First-principles data

LAK on r²SCAN geometries predicts that an O atom (bonded to 1 In and 2 Ga; 1.79 Å from the defect) at interstitial H (charge +1; as a hydroxyl; nearest metals In at 2.4 Å, Zn at 2.5 Å, Zn at 2.6 Å, In at 2.6 Å and Ga at 2.7 Å) in amorphous InGaZnO4 (a-InGaZnO4) (remark: such values missed their lab check; a learned potential made the glass) has a C_Q(¹⁷O) of 5.28 MHz.